Ga_Ge at the a-Ti0.50(Si,Ge)0.50/Si0.5Ge0.5 contact (plane 4, site 3, 2 Ge + 2 Si neighbours, sample 1) was studied in r²SCAN (VASP, unrelaxed, k points: 2), where its segregation energy relative to the bulk equals -0.23 eV and its change in electron Schottky barrier height equals 0.834 eV. Within r²SCAN (VASP, unrelaxed, cells: 4, k points: 2), the boron impurity occupying silicon site 4 in plane 3, surrounded by 4 Si, at an amorphous Ti0.50Si0.50 contact on silicon (sample 14) is found to have a segregation energy relative to the bulk of -0.63 eV and a change in electron Schottky barrier height of 0.318 eV.